| Formula | Space group | Case | Method | Theoretical gap between filled and empty levels [eV] |
|---|---|---|---|---|
| Ga4Al2N3P3 | P3m1 | neutral P vacancy (site 3 of 3), 36-atom cell | PBE+D3 | 0.000 |